According to r2SCAN-D4//ωB97X-D3(BJ), the vapor-phase conversion of PtCl₂(CO) into Pt(NH₂)₂Cl₂(CO) via N₂H₄ oxidative addition (remark: the same calculation in ωB97M-V missed its lab check on transition metals' reaction enthalpies) has a Δ$_r$H(298 K) of -55.6 kJ mol⁻¹.

According to ωB97M-V//PBE0-D3(BJ), the gas-phase reaction Sc(NEtMe)3 → ScH(NEtMe)2 + MeN=CHMe (remark: not checked against measurements) has a ΔH$_{rxn}$ at 298 K of 176.3 kJ mol⁻¹, a ΔG (298 K, 1 bar) of 121 kJ mol⁻¹, a ΔG (500 K, 1 bar) of 81 kJ mol⁻¹ and a ΔG (700 K, 1 bar) of 40 kJ mol⁻¹.

According to ωB97M-V//ωB97X-D3(BJ), the gas-phase oxidative-addition pathway from Ru(CO)$_3$ + H$_2$O to RuH(OH)(CO)$_3$ (remark: this method missed its lab check on transition metals' reaction enthalpies) has a Δ$_r$H(298 K) of -122.3 kJ mol⁻¹, a reaction Gibbs energy Δ$_r$G at 100 °C and 1 bar of -66.4 kJ mol⁻¹, a reaction Gibbs energy Δ$_r$G at 200 °C and 1 bar of -51.2 kJ mol⁻¹, a reaction Gibbs energy Δ$_r$G at 300 °C and 1 bar of -36.3 kJ mol⁻¹ and a reaction Gibbs energy Δ$_r$G at 400 °C and 1 bar of -21.5 kJ mol⁻¹.

According to ωB97M-V//ωB97X-D3(BJ), the gas-phase formation of Hf(HCOO)F$_3$ and HF from HfF$_4$ and HCOOH by protonolysis (remark: this method missed its lab check on transition metals' reaction enthalpies) has a Δ$_r$H(298 K) of 9.1 kJ mol⁻¹, a reaction Gibbs energy Δ$_r$G at 100 °C and 1 bar of 13.3 kJ mol⁻¹, a reaction Gibbs energy Δ$_r$G at 200 °C and 1 bar of 14.7 kJ mol⁻¹, a reaction Gibbs energy Δ$_r$G at 300 °C and 1 bar of 16.0 kJ mol⁻¹ and a reaction Gibbs energy Δ$_r$G at 400 °C and 1 bar of 17.3 kJ mol⁻¹.

At the PBE0-D3(BJ) level, the gas-phase reaction Ba(OMe)2 → BaH(OMe) + HCHO (remark: not checked against measurements) shows a ΔH$_{rxn}$ at 298 K of 259.5 kJ mol⁻¹ and a reaction entropy at 298 K and 1 bar of 133 J/(mol K).

At the PBE0-D3(BJ)//ωB97X-D3(BJ) level, the ligand-exchange pathway from TiCl$_4$ + Al(CH$_3$)$_3$ to Ti(CH$_3$)Cl$_3$ + Al(CH$_3$)$_2$Cl in the gas phase (remark: not checked against measurements) shows a Δ$_r$H(298 K) of -16.6 kJ mol⁻¹.

According to r2SCAN-D4//ωB97X-D3(BJ), the gas-phase reaction NH3 + cyclo[OSiH2OSiH2OSiH2OSiH2] → NH2SiH2OSiH2OSiH2OSiH2OH (second reactant: a molecular model of a siloxane ring of four Si; surface modeled: silica) (remark: not checked against measurements) has a Δ$_r$H(298 K) of 38.5 kJ mol⁻¹.

According to r2SCAN-D4//PBE0-D3(BJ), the gas-phase reaction Si(CH3)3(N(CH3)2) → Si(CH3)3(NCH3) + CH3 has a Δ$_r$H(298 K) of 313.3 kJ mol⁻¹.